DFT results

We ran r²SCAN+D3(BJ)+SOC on a (110)-oriented surface of orthorhombic Ti$_{3}$Sn (5.0 Å film) and found that its D(E) averaged from about 0.2 eV below to about 0.2 eV above E$_{F}$ is 1.671 states/eV per atom. We ran hybrid DFT (HSE06) on In4Sn3O12 (P1) and found that its median photon energy of the optical transitions is 10.11 eV. When a freestanding sheet of Hf$_{2}$ZrTiSe$_{8}$ (P2) (2 layers) is calculated with rev-vdW-DF2, the ionisation energy is 5.54 eV. When the neutral Zr vacancy (site 1 of 2) in Zr$_{3}$TaN$_{4}$ (R$\bar{3}$m) (32-atom cell, from the pure elements) is calculated with r²SCAN+SOC (remark: doubtful: it includes the strain energy of another functional's geometry), the formation energy is 2.38 eV. When a neutral Sb antisite on the Bi site in IrBiSb (P$\bar{1}$) (36-atom cell) is calculated with DFT-PBEsol, the calculated energy separation between the highest filled and lowest empty states is 0.000 eV. When B substituting for C in Ti$_{3}$AlC$_{2}$ MAX phase (1 in 16) is calculated with mBEEF, the D(E) averaged from about 0.4 eV below to about 0.4 eV above E$_{F}$ is 0.305 states/eV per atom. We ran DFT-PBEsol on Sr$_{3}$LaAg$_{2}$Zn$_{2}$ (Cm) and found that its ΔH$_{f}$ is -0.20 eV/atom. When a neutral N interstitial in Ni$_{5}$Si (Cmmm) (36-atom cell) is calculated with HSEsol (remark: doubtful), the net magnetic moment of the simulation cell (spin only) is 17.8 μ_B. We ran DFT-PBEsol on L12 TiAl$_{3}$ and found that its D(E) averaged from about 0.4 eV below to about 0.4 eV above E$_{F}$ is 0.570 states/eV per atom. When a (001)-cut slab of Pd$_{4}$Au$_{5}$ (about 12 Å thick ({100} on the underlying cubic axes), with Cu for the outermost Au) is calculated with DFT-PBEsol, the calculated band gap is 0.00 eV. We ran r²SCAN+D4 on a neutral Hg-on-Li antisite in Li2HgBr4 (I-42m) (35-atom cell, from the pure elements) and found that its formation energy is 3.68 eV. We ran DFT (r2SCAN) on a (100)-oriented surface of Zr$_{2}$PdSi$_{2}$ (Immm) (3.8 Å film) and found that its D(E) averaged from about 0.2 eV below to about 0.2 eV above E$_{F}$ is 0.914 states/eV per atom. We ran DFT (r2SCAN) on the (11-20) surface of Co2PdNi4 (R-3m) (6.3 Å film) and found that its D(E) averaged from about 0.2 eV below to about 0.2 eV above E$_{F}$ is 0.969 states/eV per atom, its spin polarization around the Fermi energy is -70.28 % and its largest local spin magnetic moment μ$_{spin}$ is 2.168 μ_B. We ran DFT (LDA) on WMo$_{4}$Rh$_{5}$ (P4/mmm) and found that its D(E) averaged from about 0.4 eV below to about 0.4 eV above E$_{F}$ is 0.655 states/eV per atom. When beta-MgMoO$_{4}$ is calculated with SCAN, the median photon energy of the optical transitions is 7.790 eV. We ran vdW-DF-C09 on Ti$_{6}$BSb$_{2}$ (P$\bar{6}$2m) and found that its D(E) averaged from about 0.4 eV below to about 0.4 eV above E$_{F}$ is 0.669 states/eV per atom. We ran hybrid DFT (HSE06) on a (11$\bar{2}$0)-oriented surface of IrCo (P$\bar{6}$m2) (5.3 Å film) (remark: doubtful: it includes the strain energy of another functional's geometry) and found that its surface energy σ is 2.25 J m⁻². We ran DFT (r2SCAN) on a (110)-oriented surface of RhNi$_{4}$ (I4/m) (4.0 Å film) and found that its surface energy σ is 2.61 J m⁻². We ran DFT-PBEsol on a (010)-oriented surface of SrSiO$_{3}$ (Pna2$_{1}$) (22.5 Å film) and found that its ionisation energy is 5.57 eV. We ran SevenNet-l3i5 (machine-learned potential) on Nb$_{3}$Ni$_{5}$Sb$_{5}$ (C2) and found that its bulk modulus B is 105 GPa. When a (100)-oriented surface of ScCoFeGe$_{2}$ (I$\bar{4}$m2) (3.9 Å film) is calculated with PBEsol+DMFT, the maximum dynamically screened moment of a d shell in the paramagnetic state is 1.450 μ_B, the largest instantaneous d-shell magnetic moment is 2.144 μ_B and the QP mass enhancement is 2.558. We ran DFT (r2SCAN) on the neutral Fe vacancy (6-fold site) in HfW$_{2}$Fe$_{9}$ (R$\bar{3}$m) (36-atom cell) and found that its D(E) averaged from about 0.4 eV below to about 0.4 eV above E$_{F}$ is 0.710 states/eV per atom, its spin polarization around the Fermi energy is 5.77 %, its net magnetic moment of the simulation cell (spin only) is 58.3 μ_B and its largest local spin magnetic moment μ$_{spin}$ is 2.657 μ_B. When the (101) surface of LaRhSb2 (P4/nmm) (12.0 Å film) is calculated with DFT-PBEsol, the surface energy σ is 0.81 J m⁻². When a (001)-oriented surface of Ti$_{6}$AuGa$_{5}$ (Immm) (5.9 Å film) is calculated with DFT-PBEsol, the D(E) averaged from about 0.2 eV below to about 0.2 eV above E$_{F}$ is 1.318 states/eV per atom.